Computed values

CrFeCoSn [F-43m]; RPA@PBEsol (remark: doubtful: it includes the strain energy of another functional's geometry); formation energy: 0.10 eV/atom
tetragonal CaZn$_4$Si$_3$ [P4/mmm]; AM05 (remark: doubtful: it includes the strain energy of another functional's geometry); formation energy: -0.16 eV/atom
orthorhombic Fr$_2$CuAgTiSe$_4$ [C222]; PET-MAD-S 1.6+D3(BJ) (machine-learned potential); formation energy: -1.08 eV/atom
vacancy-ordered double perovskite Cs$_2$RuBr$_6$; PBEsol; formation energy: -1.16 eV/atom
tetragonal Al$_2$ZrTi [P4mm]; PBEsol; formation energy: -0.19 eV/atom
TiRh2Al [P4/mmm]; PBEsol; formation energy: -0.93 eV/atom
rhombohedral SrIn$_2$SnO$_6$ [R$\bar{3}$]; MACE-MPA-0+D3(BJ) (machine-learned potential); formation energy: -2.11 eV/atom
rhombohedral InGa$_2$AlSb$_4$ [R3m]; r2SCAN; formation energy: -0.23 eV/atom
orthorhombic Mn$_5$Fe [Cmmm]; PBEsol (remark: doubtful); formation energy: -0.02 eV/atom
tetragonal Ca$_2$AgGa [P4/mmm]; PET-OMat-S (machine-learned potential); formation energy: -0.39 eV/atom
YPd5Si [P4/mmm]; PET-OMAD-S (machine-learned potential); formation energy: -0.84 eV/atom
monoclinic AlIn$_2$Se$_2$P$_2$ [C2/m]; LDA; formation energy: -0.22 eV/atom
orthorhombic TiNiAl$_2$ [Cmcm]; HSE06; formation energy: -0.56 eV/atom
orthorhombic Cd$_2$Mg$_3$S$_3$Se$_2$ [Imm2]; PET-OMAD-S (machine-learned potential); formation energy: -1.04 eV/atom
tetragonal Cs$_2$PbClI$_4$Br [I4mm]; r2SCAN; formation energy: -1.27 eV/atom
trigonal Cs$_2$BaMnBr$_6$ [P$\bar{3}$m1]; HSE06; formation energy: -1.94 eV/atom
rhombohedral CuCrSe$_2$ (copper chromium diselenide) [R3m]; r2SCAN+rVV10; formation energy: -0.58 eV/atom
Al5Bi2As2Sb [R3m]; PBEsol+SOC (remark: doubtful: it includes the strain energy of another functional's geometry); formation energy: -0.08 eV/atom
monoclinic MgZn$_3$S$_4$ [Pm]; HSE06; formation energy: -1.12 eV/atom
rhombohedral Ir$_4$Bi$_4$Se$_3$S [R3]; optB88-vdW (remark: doubtful: it includes the strain energy of another functional's geometry); formation energy: -0.18 eV/atom
monoclinic HfZr$_5$In$_3$N$_3$ [Cm]; r2SCAN+rVV10+SOC; formation energy: -1.25 eV/atom
monoclinic Cd$_3$Sc$_3$As$_3$Se$_2$S [Cm]; r2SCAN; formation energy: -0.98 eV/atom
monoclinic Cd$_2$Si$_2$P$_3$As [C2]; vdW-DF3-opt2; formation energy: -0.18 eV/atom
SnWS4 [P-6m2]; HSE06+D3(BJ); formation energy: -0.53 eV/atom